Calculated properties

1. Cu₂InGaSe₃S [No. 1]: PBEsol (remark: without LO-TO splitting) highest zone-center phonon 315 cm-1
2. CsRb₂Br₃ [No. 164], on the lattice of CsRb2Cl3: HSE06 theoretical smallest direct gap 5.772 eV